Q: What does r²SCAN give for melt-quenched amorphous Mo<sub>59</sub>Ni<sub>12</sub>Ta<sub>29</sub> (remark: a learned potential made the glass; some cells are partly ordered; not converged)?
A: The Seebeck coefficient α (T = 300 K) is 2.0 uV/K.